Calculated properties

r2SCAN+rVV10 gives S_i (within the layer) in free-standing single-layer GaS (remark: not checked against measurements) a binding energy of the free neutral atom to the sheet (positive if bound) of 2.79 eV.
r2SCAN ΔSCF on r2SCAN+rVV10 geometries predicts that a C atom (bonded to H and 2 C, and to Si of the surface) of intact adsorbed RuCp2 on p(2×2) asymmetric-dimer reconstruction of clean Si(100) (surface coverage 0.85 nm⁻²) (remark: not checked against measurements; partly dissociated, with a bond stretched by over 18%) has a core-level C 1s binding-energy shift (relative to C bonded to H, 2 C and Ru in gaseous RuCp2) of -0.88 eV, an initial-state part of the C 1s shift (relative to C bonded to H, 2 C and Ru in gaseous RuCp2) of 0.84 eV and a final-state (screening) part of the C 1s shift (relative to C bonded to H, 2 C and Ru in gaseous RuCp2) of -1.72 eV.
ωB97M-V//ωB97X-D3(BJ) predicts that SiCl2Br⁺ formation from gaseous SiFCl2Br⁺ by neutral loss of F (remark: not checked against measurements) has a dissociation energy at 0 K of 3.23 eV.
r2SCAN+rVV10 with HSE06 band edges predicts that a F_S center in 3R-molybdenum disulfide (3a site, 3-fold coordinated by Mo, average neighbour distance 2.40 Å, at the chemical potentials giving the lowest formation energy, μ_F = -3.49 eV and μ_S = -1.49 eV referenced to the elements) (remark: not checked against measurements) has a formation energy with Fermi level at valence band top (charge +1) of 0.73 eV, a formation energy with Fermi level at valence band top (charge 0) of 1.42 eV, a formation energy with Fermi level at valence band top (charge -1) of 2.77 eV and a formation energy with Fermi level in mid gap of 1.42 eV.
LAK + Landauer transport predicts that the H-doped (10-11)[1-210] symmetric tilt grain boundary in hcp Ru (interstitial solute, N/A = 1.52 nm⁻²) (remark: the same calculation in r2SCAN missed its lab check on pure metals' clean boundaries; may not be converged) has a specific resistance added to the clean boundary's of 0.013 fΩ m², a specific resistance of 0.300 fΩ m², a mean electron reflection probability of 32.8 % and a Landauer conductance per area of 1.093 ×10¹⁵ S/m².
HSE gives the (C_O–Mg_Ga) defect complex in β-gallium oxide (lowest formation energy configuration for each q) (remark: the supercell may bias an open shell's anisotropy; not checked against measurements) a slope of the formation energy with tensile biaxial strain in the (001) plane (charge 0) of -58 meV/% and a slope of the formation energy with tensile strain under uniaxial stress along [100] (charge 0) of 30 meV/%.
HSE predicts that vanadium (V, which isn't a vacancy) on Si's site in alpha-quartz SiO2 (space group P3221) has a distance from the V atom to its nearest neighbour, O (charge +1) of 1.68 Å, a displacement of the V atom from the lattice site (charge +1) of 0.03 Å, a distance from the V atom to its nearest neighbour, O (charge 0) of 1.76 Å, a displacement of the V atom from the lattice site (charge 0) of 0.08 Å, a distance from the V atom to its nearest neighbour, O (charge -1) of 1.84 Å and a displacement of the V atom from the lattice site (charge -1) of 0.12 Å.
ωB97X-D3(BJ) gives gaseous GeCl4(py)⁺ (doublet, in loosely held pieces, cation of: tetrachloro(pyridine)germanium) (remark: DFT may falsely share the charge between the ion's pieces) a shortest Ge-Cl distance of 2.079 Å and a Ge-N distance of 3.427 Å.
GGA-PBEsol gives a 4-atom W cluster on θ-TaN(0001), with a full layer of NH in the places of the next N (lowest form found, unreacted with the surface) (remark: the same calculation in r2SCAN+rVV10 missed its lab check; rests on an intact structure that is metastable against reacting with the surface; an idealized termination) a binding energy per atom against isolated adatoms (positive if bound) of 1.08 eV, an energy to detach one atom as an isolated adatom of 1.89 eV, an energy per atom relative to the bulk metal of 2.98 eV, a binding energy per atom against free atoms (positive if bound) of 6.16 eV and an energy to split into adsorbed clusters of 2 and 2 atoms of 2.98 eV.
r2SCAN + T-matrix and Boltzmann transport predicts that a La_Al center in alpha-alumina (1 x 10^20 uncharged defects per cm³, lanthanum relaxed away from the ideal site) (remark: this method missed its lab check) has a mean phonon-defect scattering rate from the mass change alone (2 THz) of 1.8 ns⁻¹, a mean phonon-defect scattering rate from the mass change alone (3 THz) of 18 ns⁻¹, a mean phonon-defect scattering rate from the mass change alone (4 THz) of 220 ns⁻¹, a mean phonon-defect scattering rate from the mass change alone (6 THz) of 120 ns⁻¹, a mean phonon-defect scattering rate from the mass change alone (8 THz) of 75 ns⁻¹ and a mean phonon-defect scattering rate from the mass change alone (12 THz) of 43 ns⁻¹.
transition-state theory with Eckart tunneling on ωB97M-V//ωB97X-D3(BJ) gives the gas-phase silylation reaction WBr5 + Si2H6 → W(SiH3)Br4 + SiH3Br (remark: not checked against measurements; strong spin-orbit coupling is left out) a log10 of the reaction probability per collision (100 °C, high-pressure limit) of -22.0, a log10 of the reaction probability per collision (200 °C, high-pressure limit) of -18.7, a log10 of the reaction probability per collision (300 °C, high-pressure limit) of -16.6 and a log10 of the reaction probability per collision (400 °C, high-pressure limit) of -15.0.
DD-RSH-CAM gives a W_i center in gallium arsenide a distance from the W atom to its nearest neighbour, Ga (charge +3) of 2.68 Å, a distance from the W atom to its nearest neighbour, Ga (charge +2) of 2.56 Å, a distance from the W atom to its nearest neighbour, Ga (charge +1) of 2.53 Å and a distance from the W atom to its nearest neighbour, Ga (charge 0) of 2.54 Å.
binary-encounter-Bethe (BEB) theory on Hartree-Fock orbitals with an ωB97M-V threshold gives gaseous InMe(NMe3) (name: methyl(trimethylamine)indium) (remark: not checked against measurements) an electron-impact ionization rate coefficient (Maxwellian electrons, kT = 2 eV) of 1.6e-15 m³/s, an electron-impact ionization rate coefficient (Maxwellian electrons, kT = 3 eV) of 7.5e-15 m³/s, an electron-impact ionization rate coefficient (Maxwellian electrons, kT = 5 eV) of 3.3e-14 m³/s and an electron-impact ionization rate coefficient (Maxwellian electrons, kT = 10 eV) of 1.4e-13 m³/s.
r2SCAN-D4//ωB97X-D3(BJ) gives the gas-phase dissociative ionization e⁻ + ZnEt(NiPr2) → Zn(NiPr2)⁺ + C2H5 + 2 e⁻ (remark: not checked against measurements; a ground state's spin is unsure) a thermochemical threshold energy at 0 K of 9.59 eV.
HSE gives a W_i center in 4H-silicon carbide (space group #186) (total magnetic moment 1 μB for q = +1 and 0 μB for q = 0) a mass-weighted displacement ΔQ between the charge states (+1/0) of 1.38 amu^½ Å and a largest displacement of an atom between the charge states (+1/0) of 0.10 Å.
r²SCAN gives Mo migration by the vacancy mechanism in TaSi2 (space group P6222) (on Ta's site, paired with a vacancy of Ta) (remark: this method missed its lab check; an upper bound; a lower path may be missing) an activation energy of diffusion at a fixed vacancy concentration of 5.70 eV.
LAK on r2SCAN geometries gives an O atom (bonded to 2 In, 1 Ga and 1 Zn; 3.57 Å from the defect) at an O vacancy (charge 0; the missing O was bonded to 1 In, 1 Ga and 1 Zn; nearest metals Zn at 1.7 Å, Ga at 1.7 Å, In at 2.5 Å, Ga at 2.6 Å and In at 2.9 Å) in InGaZnO4 in the amorphous phase (remark: such values missed their lab check; a learned potential made the glass; includes a lasting rearrangement of the glass) a quadrupole coupling C_Q of ¹⁷O of 1.26 MHz.
optB88-vdW//r2SCAN+rVV10 gives H2O adsorbed on a full inhibitor layer of ethanol (bound by EtOH → C2H5O* + ½ H2; 5.9 per nm²) on clean (110) surface of molybdenum (in-plane cell area 1.54 nm²) (remark: r2SCAN+rVV10 missed its lab check on layers' densities and losses; includes a rearrangement of the surface; the reference surface relaxed to a lower form) a molecular adsorption energy (negative if bound) of -0.47 eV.
r2SCAN on r2SCAN+rVV10 geometries gives a surface Al atom (bonded to 3 N, and to C of the adsorbate; 0.1 Å below the adsorbate-free surface's top heavy atom) beside intact adsorbed CO on clean AlN(10-10) slab (surface coverage 1.08 nm⁻²) a Bader charge of Al (ground state) of 2.39 e and a Bader charge of Al (with the core hole, counting its charge) of 2.64 e.
transition-state theory on rev-vdW-DF2//r2SCAN+rVV10 predicts that the reaction [C6H5N]H* + MoCp2H2 → [C6H5N]MoH(C5H5)2* + H2 (MoCp2H2 = bis(cyclopentadienyl)dihydridomolybdenum) at a full inhibitor layer of aniline (bound by aniline → C6H6N* + ½ H2; 4.5 per nm²), less one molecule per cell, on TiN (100), bare (1.78 nm² periodic slab, gas held at 10 Pa) (remark: not checked against measurements; a higher saddle may lie on the way; a spectator ligand has slipped on or left its metal; an unconfirmed saddle; other bonds change too; with estimated vibrations) has a log10 of the reverse rate constant in s⁻¹ (250 °C) of -3.9.
transition-state theory on rev-vdW-DF2//r2SCAN+rVV10 gives the reaction AsH3(g) → AsH2* + H* (dissociative adsorption) at the two atoms of one dimer (bare Si and bare Si) on clean, fully strained Si0.75Ge0.25(001)-2×1, lattice-matched in plane to Si (strain −1.0%) (in-plane supercell area 2.36 nm²) (remark: r2SCAN+rVV10 missed its lab check on barriers; one random arrangement of the alloy) a log10 of the rate of crossing the barrier in s⁻¹ (from the gas at 1 Torr, per free site, 400 °C) of 3.6, a log10 of the rate of crossing the barrier in s⁻¹ (from the gas at 1 Torr, per free site, 600 °C) of 3.4, a log10 of the rate of crossing the barrier in s⁻¹ (from the gas at 1 Torr, per free site, 800 °C) of 3.3, a log10 of the rate of crossing the barrier in s⁻¹ (from the gas at 1 Torr, per free site, 1000 °C) of 3.3, a log10 of the rate constant of crossing the barrier in s⁻¹ (from the adsorbed state, 400 °C) of 8.4 and a log10 of the rate constant of crossing the barrier in s⁻¹ (from the adsorbed state, 600 °C) of 9.4.
rev-vdW-DF2//r2SCAN+rVV10 predicts that Mo(CO)6 adsorbed on a full inhibitor layer of hexafluoroacetylacetone (enol) (bound by Hhfac + NH2* → C5HO2F6* + NH3; 1.7 per nm²), less one molecule per cell, on amorphous Si3N4, surface groups: 4.3 NH2/nm² + 4.3 NH/nm² (in-plane cell area 1.16 nm²) (remark: not checked against measurements; one patch of a glass that a learned potential made; the slab has a lower form) has a molecular adsorption energy (negative if bound) of -0.56 eV.
r2SCAN-D4//ωB97X-D3(BJ) gives gaseous Fe(C2Me2)(CO)3⁺ (quartet, cation of: (2-butyne)tricarbonyliron) (remark: a ground state's spin is unsure) an electronic energy of the doublet relative to the quartet of -0.16 eV.
r2SCAN+rVV10 gives a single Cu adatom on 0.25 ML N/Cu(111) (remark: the added element's arrangement is assumed) a distance to the nearest N atom (at its lowest site) of 1.86 Å, a height above the clean surface's outermost atom (at its lowest site) of 0.73 Å, a Bader charge (at its lowest site) of 0.67 e and a magnitude of its Hirshfeld spin moment (at its lowest site) of 0.00 μB.
PBEsol + Boltzmann transport with a constant mean free path predicts that C14 ReBe2 (geometry optimized at the r²SCAN level) (remark: not checked against measurements) has a transverse orbital magnetoresistance Δρ/ρ (averaged over three axes, with field times mean free path at 100 T nm) of 1.2 %, a transverse orbital magnetoresistance Δρ/ρ (averaged over three axes, with field times mean free path at 1000 T nm) of 38 %, a longitudinal orbital magnetoresistance Δρ/ρ (averaged over three axes, with field times mean free path at 100 T nm) of 0.60 % and a longitudinal orbital magnetoresistance Δρ/ρ (averaged over three axes, with field times mean free path at 1000 T nm) of 14 %.
r²SCAN predicts that an O vacancy holding two H (charge +1; as two H on metals; the missing O was bonded to 3 In; nearest metals In at 2.1 Å, In at 2.1 Å, In at 2.2 Å, Zn at 3.3 Å and Zn at 3.4 Å) in amorphous In-Zn oxide (In:Zn = 5:1) (remark: not checked against measurements; a learned potential made the glass; the structure isn't a minimum in HSE06; this form is never the stable one in HSE06) has a standard deviation of the whole ESR pattern from In, Ga and H hyperfine splittings of 18.1 mT, a standard deviation of the whole ESR pattern from In, Ga and H hyperfine splittings (without the nucleus that adds most) of 13.3 mT and a participation ratio of the spin (as a share of a cell of about 170 atoms) of 0.036.
rev-vdW-DF2 gives the surface reaction PF2* → PF* + F* on the Ni-terminated δ-Ni2Si(100) surface (axes b < a < c) (remark: not checked against measurements) a reaction energy (each species adsorbed separately) of -0.17 eV.
optB88-vdW//rev-vdW-DF2 gives CH3 adsorbed on Al/Co-terminated CoAl(110) (slab cell with a surface area of 0.91 nm²) (remark: not checked against measurements; a forced packing, past saturation) a mean adsorption energy per adsorbate (negative if bound) (13.2 per nm²) of -1.06 eV.
RPBE//r2SCAN+rVV10 predicts that the reaction O(surface) + 2 HF(g) → 2 F(surface) + H2O(g) on initially clean monoclinic HfO2(-111) with 1.5 × 10¹⁴ O atoms per cm² replaced, each by 2 F atoms (1.31 nm² slab cell) (remark: not checked against measurements) has a mean reaction energy (from zero up to this coverage) of -1.87 eV and a mean reaction energy (from 0.8 per nm² up to this coverage) of -1.81 eV.
scalar-relativistic r2SCAN predicts that a single gas-phase pair of neutral K and Hg atoms (lowest-lying state found, unrestricted orbitals) has a net number of unpaired spins (1.3 Å apart) of 1, a net number of unpaired spins (1.4 Å apart) of 1, a net number of unpaired spins (1.5 Å apart) of 1, a net number of unpaired spins (1.6 Å apart) of 1, a net number of unpaired spins (1.8 Å apart) of 1 and a net number of unpaired spins (2 Å apart) of 1.
CCSD(T)//ωB97X-D3(BJ) predicts that the gas-phase ion-pair formation e⁻ + BH(NEtMe) → BH⁻ + NEtMe⁺ (rearranged) + e⁻ (remark: not checked against measurements) has a thermochemical threshold energy at 0 K of 9.63 eV.
GGA-PBEsol gives a Cr_Si center in titanium disilicide (space group #70) (axes labelled so that c > b > a) (remark: not checked against measurements; it's magnetic in only some functionals) a formation energy relative to that of Cr's most stable site (extreme Ti-rich limit, where a native defect costs no energy) of 0.13 eV, a formation energy relative to that of Cr's most stable site (extreme Si-rich limit, where a native defect costs no energy) of 5.43 eV and a formation energy relative to that of Cr's most stable site (chemical potentials midway between their two extremes) of 2.78 eV.